formula, case, theory, remark, result
a-SiO2 with a surface OH coverage of 4.1 per nm², "reaction O-H* + MoCl5 → O-MoCl4* + HCl at a full inhibitor layer of pinacolborane (bound by HBpin + H* → BC6H12O2* + H2; 2.8 per nm²), less one molecule per cell,, 1.45 nm² supercell", HSE06-D3(BJ)//r2SCAN+rVV10, not checked against measurements; one patch of a glass that a learned potential made; the slab has a lower form, "transition-state level, with the zero of energy at the separated reactants 0.29 eV; activation energy E_a referenced to the adsorbed state 1.18 eV; ΔE_TS = E_TS(with inhibitor) − E_TS(without inhibitor), best site on each surface 0.80 eV; final-state energy with products adsorbed, relative to reactants at infinite separation -0.19 eV; reaction energy to the fully separated products, referenced to the separated reactants 0.16 eV"
a-HfO2 (OH coverage 6.7 nm⁻²) after Ru(dmbd)(CO)3(g) → Ru(dmbd)(CO)2(ads) + CO(g), "reaction Ru(dmbd)(CO)2* + H2 → Ru(dmbd)(CO)2(H2) (which leaves the surface), 1.19 nm² supercell", HSE06-D3(BJ)//r2SCAN+rVV10, not checked against measurements; a lower path may exist; one patch of a glass that a learned potential made; the precursor's own reaction is doubtful; the reference surface relaxed to a lower form; the saddle may be that of another motion, "transition-state level, with the zero of energy at the separated reactants 0.49 eV"
clean Ru(0001) surface, "reaction [CHO2]* + Ru(EtCp)2 → EtCp* + [CHO2]Ru(EtCp)* (Ru(EtCp)2 = bis(ethylcyclopentadienyl)ruthenium) at a full inhibitor layer of HCOOH (bound by HCOOH → CHO2* + ½ H2; 7.6 per nm²), 1.57 nm² supercell", optB88-vdW//r2SCAN+rVV10, "not checked against measurements; from a constrained structure, not a true saddle; its electronic state is in doubt", "transition-state level, with the zero of energy at the separated reactants 4.05 eV; activation energy E_a referenced to the adsorbed state 5.09 eV"
a-Al2O3 with a surface OH coverage of 7.2 per nm², "reaction O-H* + hexyne → O-(hexyne·H)* (hexyne = 3-hexyne), 1.11 nm² supercell", HSE06-D3(BJ)//r2SCAN+rVV10, r2SCAN+rVV10 missed its lab check on barriers; a lower path may exist; one patch of a glass that a learned potential made; the slab has a lower form, "transition-state level, with the zero of energy at the separated reactants 1.06 eV"
amorphous Si3N4 with 4.3 NH2 and 4.3 NH per nm², "reaction N-H* + MoO2Cl2 → N-MoO2Cl* + HCl at a full inhibitor layer of butyltrihydroxysilane (bound by Si(nBu)(OH)3 + NH2* → SiC4H11O3* + NH3; 3.4 per nm²), less one molecule per cell,, 1.16 nm² cell", rev-vdW-DF2//r2SCAN+rVV10, not checked against measurements; an unconfirmed saddle; its edge-sharing tetrahedra may be unusually reactive; one patch of a glass that a learned potential made; the reference layer relaxed to a lower form; the slab has a lower form, "transition-state level, with the zero of energy at the separated reactants -0.79 eV; activation energy E_a referenced to the adsorbed state 0.30 eV"